## LiBiSe2 (space group R-3m)
r2SCAN shifted to the HSE06 gap + SOC results
long-wavelength index of refraction: 3.65
high-frequency dielectric constant: 13.3
refractive index at a wavelength of 589 nm: 4.34
long-wavelength birefringence: 0.211
refractive-index anisotropy at 589 nm: 0.085
lowest photon energy with direct absorption coefficient α_dir ≥ 1 μm⁻¹: 0.99 eV

## S2Br2 (space group Aea2)
r2SCAN+rVV10 shifted to the HSE06 gap results
long-wavelength index of refraction: 2.28
high-frequency dielectric constant: 5.19
refractive index at a wavelength of 589 nm: 2.47
long-wavelength birefringence: 0.623
refractive-index anisotropy at 589 nm: 0.820
Abbe no.: 7.3

## CuK2P2O7 (space group P-421m)
r2SCAN shifted to the HSE06 gap results
long-wavelength index of refraction: 1.57
high-frequency dielectric constant: 2.47
refractive index at a wavelength of 589 nm: 1.59
long-wavelength birefringence: 0.061
refractive-index anisotropy at 589 nm: 0.081
Abbe no.: 30

## BiCs (space group P21/c)
r2SCAN shifted to the HSE06 gap + SOC results
long-wavelength index of refraction: 3.40
high-frequency dielectric constant: 11.6
refractive index at a wavelength of 589 nm: 2.32
long-wavelength birefringence: 1.285
refractive-index anisotropy at 589 nm: 0.902
lowest photon energy with direct absorption coefficient α_dir ≥ 1 μm⁻¹: 0.64 eV

## PuAgCsS3 (space group Cmcm)
r2SCAN+rVV10 shifted to the HSE06 gap results
long-wavelength index of refraction: 2.57
high-frequency dielectric constant: 6.62
refractive index at a wavelength of 589 nm: 3.43
long-wavelength birefringence: 0.555
refractive-index anisotropy at 589 nm: 1.935
lowest photon energy with direct absorption coefficient α_dir ≥ 1 μm⁻¹: 1.64 eV

## C4H5O4NS (space group P-1)
r2SCAN+rVV10 shifted to the HSE06 gap results
long-wavelength index of refraction: 1.71
high-frequency dielectric constant: 2.91
refractive index at a wavelength of 589 nm: 1.74
long-wavelength birefringence: 0.321
refractive-index anisotropy at 589 nm: 0.367
Abbe no.: 30

## Sn2CaRb2Se4 (space group C2/m)
r2SCAN+rVV10 shifted to the HSE06 gap results
long-wavelength index of refraction: 2.73
high-frequency dielectric constant: 7.46
refractive index at a wavelength of 589 nm: 3.74
long-wavelength birefringence: 0.628
refractive-index anisotropy at 589 nm: 2.919
lowest photon energy with direct absorption coefficient α_dir ≥ 1 μm⁻¹: 1.32 eV

## BaGa2UBr8 (space group P2/m)
r2SCAN+U shifted to the HSE06 gap results
long-wavelength index of refraction: 1.89
high-frequency dielectric constant: 3.57
refractive index at a wavelength of 589 nm: 1.98
long-wavelength birefringence: 0.077
refractive-index anisotropy at 589 nm: 0.114
lowest photon energy with direct absorption coefficient α_dir ≥ 1 μm⁻¹: 2.45 eV

## ZnK4F6 (space group R-3c)
r2SCAN shifted to the HSE06 gap results
long-wavelength index of refraction: 1.42
high-frequency dielectric constant: 2.01
refractive index at a wavelength of 589 nm: 1.42
long-wavelength birefringence: 0.005
refractive-index anisotropy at 589 nm: 0.005
Abbe no.: 100

## AlK3P2 (space group P-1)
r2SCAN+rVV10 shifted to the HSE06 gap results
long-wavelength index of refraction: 2.32
high-frequency dielectric constant: 5.40
refractive index at a wavelength of 589 nm: 2.64
long-wavelength birefringence: 0.171
refractive-index anisotropy at 589 nm: 0.349
lowest photon energy with direct absorption coefficient α_dir ≥ 1 μm⁻¹: 1.82 eV

## Mo4GaSe8 (space group Imm2)
r2SCAN shifted to the HSE06 gap results
long-wavelength index of refraction: 3.50
long-wavelength birefringence: 0.014
refractive-index anisotropy at 589 nm: 0.110
lowest photon energy with direct absorption coefficient α_dir ≥ 1 μm⁻¹: 0.92 eV
calculated onset energy in excess of the band gap Eg: 0.02 eV
linear absorption coefficient (direct transitions, 589 nm): 4.3 per μm

## Bi2Mo2O13Te2 (space group P-1)
r2SCAN shifted to the HSE06 gap results
long-wavelength index of refraction: 2.30
high-frequency dielectric constant: 5.30
refractive index at a wavelength of 589 nm: 2.40
long-wavelength birefringence: 0.074
refractive-index anisotropy at 589 nm: 0.085
Abbe no.: 18

## RbCaBiI6 (space group P312)
r2SCAN shifted to the HSE06 gap + SOC results
long-wavelength index of refraction: 2.15
high-frequency dielectric constant: 4.63
refractive index at a wavelength of 589 nm: 2.42
long-wavelength birefringence: 0.025
refractive-index anisotropy at 589 nm: 0.059
lowest photon energy with direct absorption coefficient α_dir ≥ 1 μm⁻¹: 2.49 eV

## C36H20N10O10Pb2 (space group P-1)
r2SCAN+rVV10 shifted to the HSE06 gap results
long-wavelength index of refraction: 1.93
high-frequency dielectric constant: 3.72
refractive index at a wavelength of 589 nm: 2.01
long-wavelength birefringence: 0.472
refractive-index anisotropy at 589 nm: 0.545
Abbe no.: 16

## K2NiF4-type CdRb2Cl4
r2SCAN+rVV10 shifted to the HSE06 gap results
long-wavelength index of refraction: 1.66
high-frequency dielectric constant: 2.76
refractive index at a wavelength of 589 nm: 1.69
long-wavelength birefringence: 0.003
refractive-index anisotropy at 589 nm: 0.003
Abbe no.: 39

## PaInKCl6 (space group P-31c)
r2SCAN+rVV10 shifted to the HSE06 gap results
long-wavelength index of refraction: 1.71
high-frequency dielectric constant: 2.91
refractive index at a wavelength of 589 nm: 1.74
long-wavelength birefringence: 0.027
refractive-index anisotropy at 589 nm: 0.028
Abbe no.: 34

## CuSO4 (space group P21/m)
r2SCAN+rVV10 shifted to the HSE06 gap results
long-wavelength index of refraction: 1.73
high-frequency dielectric constant: 2.99
refractive index at a wavelength of 589 nm: 1.77
long-wavelength birefringence: 0.210
refractive-index anisotropy at 589 nm: 0.241
Abbe no.: 25
lab value: CuSO4 (orthorhombic): refractive index = 1.739 (single value listed)

## TiMgAc2S6 (space group C2/m)
r2SCAN shifted to the HSE06 gap results
long-wavelength index of refraction: 2.78
high-frequency dielectric constant: 7.70
refractive index at a wavelength of 589 nm: 3.46
long-wavelength birefringence: 0.039
refractive-index anisotropy at 589 nm: 0.342
lowest photon energy with direct absorption coefficient α_dir ≥ 1 μm⁻¹: 1.96 eV

## C16H16CuN2S4 (space group P21/c)
r2SCAN+rVV10 shifted to the HSE06 gap results
long-wavelength index of refraction: 1.90
high-frequency dielectric constant: 3.61
refractive index at a wavelength of 589 nm: 1.98
long-wavelength birefringence: 0.312
refractive-index anisotropy at 589 nm: 0.395
lowest photon energy with direct absorption coefficient α_dir ≥ 1 μm⁻¹: 3.19 eV

## V3O5F3 (space group Cc)
r2SCAN+U shifted to the HSE06 gap results
long-wavelength index of refraction: 2.22
high-frequency dielectric constant: 4.94
refractive index at a wavelength of 589 nm: 2.41
long-wavelength birefringence: 0.241
refractive-index anisotropy at 589 nm: 0.369
lowest photon energy with direct absorption coefficient α_dir ≥ 1 μm⁻¹: 2.44 eV

## SnPtSr2O6 (space group P21/c)
r2SCAN shifted to the HSE06 gap results
long-wavelength index of refraction: 2.28
high-frequency dielectric constant: 5.19
refractive index at a wavelength of 589 nm: 2.44
long-wavelength birefringence: 0.023
refractive-index anisotropy at 589 nm: 0.028
lowest photon energy with direct absorption coefficient α_dir ≥ 1 μm⁻¹: 2.76 eV

## MoAgF6 (space group P-1)
r2SCAN+U shifted to the HSE06 gap results
long-wavelength index of refraction: 1.74
high-frequency dielectric constant: 3.01
refractive index at a wavelength of 589 nm: 1.94
long-wavelength birefringence: 0.094
refractive-index anisotropy at 589 nm: 0.230
lowest photon energy with direct absorption coefficient α_dir ≥ 1 μm⁻¹: 2.11 eV

## EuK3Si2O7 (space group P63/mmc)
r2SCAN shifted to the HSE06 gap results
long-wavelength index of refraction: 1.57
high-frequency dielectric constant: 2.48
refractive index at a wavelength of 589 nm: 1.59
long-wavelength birefringence: 0.007
refractive-index anisotropy at 589 nm: 0.007
Abbe no.: 43
lab value: EuK3Si2O7 (type A): refractive index = 1.709 (single crystal, along c)

## RbSrMoF6 (space group Imma)
r2SCAN+U shifted to the HSE06 gap results
long-wavelength index of refraction: 1.50
high-frequency dielectric constant: 2.26
refractive index at a wavelength of 589 nm: 1.51
long-wavelength birefringence: 0.024
refractive-index anisotropy at 589 nm: 0.025
Abbe no.: 63